When Ti2MnNiRh2Al2 [P-4m2] is calculated with r²SCAN, the magnetic moment on the titanium atom is 0.05 μ_B, the magnetic moment on the manganese atom is -0.16 μ_B and the magnetic moment on the nickel atom is 0.23 μ_B.
We ran r²SCAN on CaNb₂F₁₁ [Ibam] and found that its magnetic moment on the niobium atom is 0.24 μ_B.
We ran r²SCAN on CoNi4Ru [C2/m] and found that its magnetic moment on the cobalt atom is 2.09 μ_B and its magnetic moment on the ruthenium atom is 1.46 μ_B.
We ran r²SCAN on EuAlF₆ [Fm-3m] and found that its magnetic moment on the europium atom is 5.87 μ_B.
When EuYAl6(BO3)8 [C2] is calculated with r²SCAN, the magnetic moment on the europium atom is 5.98 μ_B.
We ran r²SCAN on Na₂PbNpF₈ [Pmmm] and found that its magnetic moment on the neptunium atom is 2.61 μ_B.
When Cs₃Pu₃SbSe₈ [R-3m] is calculated with r2SCAN+rVV10, the magnetic moment on the plutonium atom is 4.62 μ_B.
We ran r2SCAN+U on NiMn₃Cr₂(PO₄)₆ [P1] and found that its magnetic moment on the nickel atom is 1.71 μ_B.
We ran r²SCAN on Na3Ce2CrS6 [C2/m] and found that its magnetic moment on the cerium atom is 0.99 μ_B and its magnetic moment on the chromium atom is 2.90 μ_B.
We ran r²SCAN on KLiPuO₃ [P2₁/m] and found that its magnetic moment on the plutonium atom is 3.50 μ_B.
When Ba3NbF10 [Cmcm] is calculated with r²SCAN, the magnetic moment on the niobium atom is 0.50 μ_B.
We ran r2SCAN+U on HgCd₂PuO₆ [P1] and found that its magnetic moment on the plutonium atom is 2.04 μ_B.
We ran r2SCAN+U on KPu₂I₆ [P-31m] and found that its magnetic moment on the plutonium atom is 5.31 μ_B and its magnetic moment on the iodine atom is -0.04 μ_B.
When Pu₂NSCl₂ [Pmc2₁] is calculated with r2SCAN+rVV10, the magnetic moment on the nitrogen atom is -0.28 μ_B and the magnetic moment on the sulfur atom is -0.11 μ_B.
We ran r²SCAN on SrFe₄As₁₂ skutterudite and found that its magnetic moment on the arsenic atom is 0.00 μ_B.
We ran r²SCAN on Zr₄CoP [P4/mcc] and found that its magnetic moment on the zirconium atom is 0.04 μ_B and its magnetic moment on the cobalt atom is -0.28 μ_B.
We ran r²SCAN on CaCm(PO4)2 [P-1] and found that its magnetic moment per Cm site is 6.30 μ_B.
When La₂Fe₅B₄ [C2/m] is calculated with r²SCAN, the magnetic moment on the lanthanum atom is -0.20 μ_B.
We ran r2SCAN+U on NiB2S4O16 [C2/c] and found that its magnetic moment on the nickel atom is 1.76 μ_B.
We ran r²SCAN on Co₃Ni₃Ir [P6₃/m] and found that its magnetic moment on the cobalt atom is 2.04 μ_B, its magnetic moment on the nickel atom is 0.84 μ_B and its magnetic moment on the iridium atom is 0.74 μ_B.
When CsBa₂Ti₂F₁₁ [I-4m2] is calculated with r2SCAN+U, the magnetic moment on the titanium atom is 0.72 μ_B.
We ran r²SCAN on YCoZn [C2/m] and found that its magnetic moment on the yttrium atom is -0.16 μ_B, its magnetic moment on the cobalt atom is 1.49 μ_B and its magnetic moment on the zinc atom is -0.03 μ_B.
We ran r2SCAN+U on Y₃CoO₆ [Cmc2₁] and found that its magnetic moment on the cobalt atom is 2.79 μ_B.
When Eu₂Zn₂GeSi [P-6m2] is calculated with r²SCAN, the magnetic moment on the europium atom is 6.81 μ_B, the magnetic moment on the germanium atom is -0.06 μ_B and the magnetic moment on the silicon atom is -0.07 μ_B.